1. zinc blende aluminium arsenide, vacancy-hydrogen pair (V_As–H_i), charge +2, atom: Al with 3 As at 2.39 to 2.40 Å, 2.9 Å from the defect: HSE06 ΔSCF on r²SCAN geometries (remark: such values missed their lab check, which had only other elements; one k-point can split like atoms by about 0.3 eV) Al 2p core-level shift relative to the perfect crystal 1.29 eV
2. alpha-Al2O3 [R-3c], Cl on O's site next to Y on Al's site, charge +1, atom: Al with 5 O at 1.78 to 2.01 Å and 1 Cl at 2.14 Å, 2.1 Å from the defect: PBEsol ΔSCF on r²SCAN geometries (remark: such values missed their lab check, which had only other elements) Al 2p core-level shift relative to the perfect crystal 0.36 eV
3. bixbyite yttrium sesquioxide, aluminum-zirconium pair (AlY–ZrY), charge +1, on the Y site with 6 O at 2.28 Å and the Y site with 6 O at 2.25 to 2.33 Å, atom: Al with 4 O at 1.81 to 1.91 Å, part of the defect: HSE06 ΔSCF on r²SCAN geometries (remark: such values missed their lab check, which had only other elements) Al 2p XPS chemical shift vs. Al on the Y site (q = 0) 0.43 eV
4. amorphous Al2O3 on an amorphous InGaZnO4 substrate, Al atom (bonded to 4 O at 1.77 to 1.85 Å and 1 Cl at 2.36 Å; bonded to the added Cl; 0.3 Å into the amorphous InGaZnO4 from the interface) at an O vacancy with added 2 Cl (charge 0; 0.4 Å into the amorphous InGaZnO4 from the interface) in a stack: HSE06 ΔSCF (remark: atoms' shifts narrowly missed their lab check; one small model of the interface; includes a wider rearrangement of the stack; the frozen core made Al's shifts 12% off in test molecules) ΔBE (Al 2p, same atom, with defect minus without) 0.18 eV
5. amorphous Al2O3 between W(110) electrodes with 6.2 more O per nm², Al atom (bonded to 6 O at 1.76 to 2.17 Å; bonded to the added O; 3.6 Å into the amorphous Al2O3 from the electrode's outer plane) at interstitial O (1.4 Å outside the electrode's outer plane) in a stack: PBEsol ΔSCF on r²SCAN geometries (remark: atoms' shifts narrowly missed their lab check; one small model of the interface; the stack has a lower, rebuilt form; the frozen core made Al's shifts 12% off in test molecules) ΔBE (Al 2p, same atom, with defect minus without) -0.12 eV, initial-state contribution to the Al 2p core-level shift relative to the same atom without the defect -0.10 eV, contribution of final-state screening to the aluminum 2p XPS shift compared with the same atom without the defect -0.02 eV
6. Al2O3 on GaN(0001), Al atom (bonded to 1 H at 1.61 Å and 3 O at 1.71 to 1.80 Å; bonded to the added H; 4.3 Å into the amorphous Al2O3 from the interface at the Ga face (0001) of GaN) at interstitial H (charge -1; 3.3 Å into the amorphous Al2O3 from the interface at the Ga face (0001) of GaN) in a stack: HSE06 ΔSCF (remark: atoms' shifts narrowly missed their lab check; one small model of the interface; the glass has partly ordered; includes a wider rearrangement of the stack; the frozen core made Al's shifts 12% off in test molecules) ΔBE (Al 2p, same atom, with defect minus without) -0.56 eV
7. w-aluminium nitride, yttrium-nitrogen pair (Y_Al–N_i), charge +3, atom: Al with 6 N at 1.82 to 2.33 Å and 1 Al at 2.63 Å, 2.3 Å from the defect: PBEsol ΔSCF on r²SCAN geometries (remark: such values missed their lab check, which had only other elements; an unsure alignment) Al 2p core-level shift relative to the perfect crystal 1.87 eV
8. Al2O3-covered 4H-SiC(0001), Al atom (bonded to 2 O at 1.74 to 1.78 Å and 1 C at 1.90 Å; 2.9 Å from the defect's centre; 0.4 Å into the amorphous Al2O3 from the interface at the C face (000-1) of 4H-SiC) at an O vacancy (charge +2; 1.8 Å into the amorphous Al2O3 from the interface at the C face (000-1) of 4H-SiC) in a stack: PBEsol ΔSCF on HSE06 geometries (remark: atoms' shifts narrowly missed their lab check; one small model of the interface; includes a wider rearrangement of the stack; atoms move off their sites; the frozen core made Al's shifts 12% off in test molecules) ΔBE (Al 2p, same atom, with defect minus without) 0.79 eV, initial-state contribution to the Al 2p core-level shift relative to the same atom without the defect 1.16 eV, contribution of final-state screening to the aluminum 2p XPS shift compared with the same atom without the defect -0.37 eV
9. antiferrodistortive strontium titanium trioxide, aluminum-magnesium pair (AlTi–MgTi), charge -1, atom: Al with 6 O at 1.80 to 1.95 Å, part of the defect: r²SCAN ΔSCF (remark: such values missed their lab check, which had only other elements) Al 2p XPS chemical shift vs. Al on the Ti site (q = -1) 0.00 eV, initial-state component of the Al 2p XPS chemical shift, referenced to aluminum substituting for titanium in the -1 charge state -0.06 eV, final-state component of the Al 2p CLS (vs. Al_Ti with q = -1) 0.06 eV
10. amorphous Al2O3 on an amorphous In3GaZn2O8 substrate, Al atom (bonded to 1 H at 1.67 Å and 3 O at 1.73 to 1.77 Å; bonded to the added H; 0.4 Å into the amorphous Al2O3 from the interface) at an O vacancy with added H (charge +1; 0.8 Å into the amorphous In3GaZn2O8 from the interface) in a stack: PBEsol ΔSCF on HSE06 geometries (remark: atoms' shifts narrowly missed their lab check; one small model of the interface; the frozen core made Al's shifts 12% off in test molecules) ΔBE (Al 2p, same atom, with defect minus without) 0.43 eV, initial-state contribution to the Al 2p core-level shift relative to the same atom without the defect 0.67 eV, contribution of final-state screening to the aluminum 2p XPS shift compared with the same atom without the defect -0.24 eV
11. Mo(110)/a-Al2O3/Mo(110), Al atom (bonded to 5 O at 1.80 to 1.99 Å; 5.0 Å into the amorphous Al2O3 from the electrode's outer plane) in a stack: PBEsol ΔSCF on r²SCAN geometries (remark: atoms' shifts narrowly missed their lab check; one small model of the interface; the stack has a lower, rebuilt form; the shift's zero is unsure by a few tenths of an eV; the frozen core made Al's shifts 12% off in test molecules) ΔBE(Al 2p) vs. the mean in amorphous Al2O3 at 3–5.5 Å from the metal 0.15 eV, Al 2p BE shift excluding final-state screening, referenced to the mean line of the amorphous Al2O3 region 3 to 5.5 Å from the metal 0.19 eV, core-hole screening contribution to the Al 2p shift with respect to the average line in the amorphous Al2O3 between 3 and 5.5 Å from the metal -0.04 eV
12. epitaxial Al0.25Ga0.75As constrained to the in-plane lattice of its GaAs(001) substrate, Al atom (bonded to 1 Ga at 2.41 Å and 3 As at 2.46 Å; bonded to the added Ga; 3.5 Å into the Al0.25Ga0.75As from the interface) at Ga on As's site (charge -1; spin moment 1 μB; 4.9 Å into the Al0.25Ga0.75As from the interface) in a stack: HSE06 ΔSCF (remark: atoms' shifts narrowly missed their lab check; one small model of the interface; the alloy is an ordered stand-in; the mean of any spin-split line; not converged with the cell's size; the frozen core made Al's shifts 12% off in test molecules) Al 2p binding energy shift referenced to the average in the interior of defect-free Al0.25Ga0.75As -1.08 eV